Calculated properties

According to DD-PBE0 on HSE06 geometries, a magnesium–sulfur defect pair (MgHf–SO) in baddeleyite-type HfO2 (charge +1, spin 1/2, on the O site with 3 Hf at a mean 2.08 Å, about C1 symmetry, nucleus: O with 3 Hf at 2.10 to 2.18 Å and 1 Mg at 2.13 Å, 2.92 Å from the atom with the most spin) (remark: this charge is never the stable one) has an isotropic part of the ¹⁷O hyperfine tensor of -7.52 MHz, a ¹⁷O anisotropic hfi parameter (A∥ − a)/2 of -3.05 MHz and an integrated spin magnetization in the atom's Voronoi volume of 0.018 electrons.